Computed values

PBEsol on r²SCAN+rVV10 geometries run on freestanding ZrO₂ membrane with (001) faces and 12 cation layers, derived from the tetragonal P42/nmc polymorph, indexing cell: 3.6 × 3.6 × 5.2 Å, adsorbates: none (remark: not checked against measurements) finished: surface energy (mean of both faces) = 1.36 J/m2, energy relative to the bulk monoclinic (P21/c) phase = 261.3 meV per cation, energy of the crystal that it was cut from relative to the bulk monoclinic (P21/c) phase = 78.7 meV per cation, magnitude of the difference between its faces' vacuum levels = 0.00 eV